DFT results

PBEsol predicts that the (100) surface of MgPd2Ag6 in C2/m (11.5 Å film) has a theoretical band gap of 0.00 eV.

HISS predicts that a (11-20) film of BaAlSnH (approximately 11 Å thick, indexed in the ordered unit cell, with Cl on the outermost H sites) has a theoretical band gap of 0.90 eV.

SOGGA predicts that a (110)-oriented Tl2Cu2SnSe4 surface in #42 (slab thickness = 12.0 Å) has a theoretical band gap of 0.60 eV.

AM05 gives La2AsSe in C2/c a theoretical band gap of 0.00 eV.

HLE17 predicts that NbW in #227 has a theoretical band gap of 0.00 eV.

PBE0 gives Zn6GeO8 in #225 a theoretical band gap of 3.81 eV.

HISS gives GaAl2Te3 in #12 a theoretical band gap of 2.21 eV.

r2SCAN gives a (11-20)-oriented NaGeBiTe3 surface in #156 (slab thickness = 10.8 Å) a theoretical band gap of 0.92 eV.

r2SCAN gives Ca2AuGa in #225 a theoretical band gap of 0.00 eV.

HSE06 predicts that the (100) surface of CdZn4SeTe4 in Imm2 (8.6 Å film) has a theoretical band gap of 2.56 eV.

r2SCAN predicts that Pt2AuAg8 in #12 has a theoretical band gap of 0.00 eV.

HSE06 gives a (110)-oriented BaSr3Cu2 surface in #12 (slab thickness = 4.2 Å) a theoretical band gap of 0.00 eV.

HSE06+D3(BJ) predicts that a sheet of Mo5S7SeTe2 in #8 (1-layer-thick film) has a theoretical band gap of 1.93 eV.

PBEsol gives the (100) surface of Zr2ZnIn in I4/mmm (10.8 Å film) a theoretical band gap of 0.00 eV.

HSE06 gives La2Sc3 in #166 a theoretical band gap of 0.00 eV.

HISS predicts that a (100)-oriented Nb2MoGa2 surface in #127 (slab thickness = 6.7 Å) has a theoretical band gap of 0.00 eV.

HSE06 predicts that a (010)-oriented Ca2ZnNAs surface in #11 (slab thickness = 7.6 Å) has a theoretical band gap of 1.68 eV.

LDA predicts that a (10-10)-oriented YSc2Al6 surface in #191 (slab thickness = 6.7 Å) has a theoretical band gap of 0.00 eV.

HSE06 gives CaMgAuAl in #12 a theoretical band gap of 0.00 eV.

HSE06 predicts that a (010)-oriented Sn3Si6C surface in #44 (slab thickness = 3.9 Å) has a theoretical band gap of 0.21 eV.

TASK gives LiZnCdGaSe4 in #82 a theoretical band gap of 3.01 eV.

evGW@r2SCAN predicts that NaLi3Mn2Br4Cl4 in #6 has a theoretical band gap of 6.64 eV.

r2SCAN+SOC gives ScZrP2 in R-3m a theoretical band gap of 0.00 eV.

r2SCAN gives the (100) surface of RbNbAsO5Cl in P4/nmm (13.4 Å film) a theoretical band gap of 3.57 eV.

N12-SX gives a (11-20)-oriented Cs4KH5 surface in #166 (slab thickness = 6.5 Å) a theoretical band gap of 2.45 eV.

HISS gives β-Nb2C a theoretical band gap of 0.00 eV. As measured, NbC0.5 (alloy, orthorhombic) has a band gap of 0 eV (a metal, no gap).

HSE03 gives a (11-20) film of PdNi (~8 Å thick, outermost Pd replaced by Fe) a theoretical band gap of 0.00 eV.

HSE06 predicts that RbNaO in P4/nmm has a theoretical band gap of 3.60 eV.

r2SCAN gives a (001) film of ZnInGa (about 12 Å thick (on the ordered crystal's own axes), with Cd for the outermost Ga) a theoretical band gap of 0.00 eV.

HISS gives Ti3CoPd2 in #123 a theoretical band gap of 0.00 eV.

r2SCAN gives Cs2GaH4Cl in P4/mmm a theoretical band gap of 1.07 eV.

HISS gives the (010) surface of Rh5Cu in C2/m (7.5 Å film) a theoretical band gap of 0.00 eV.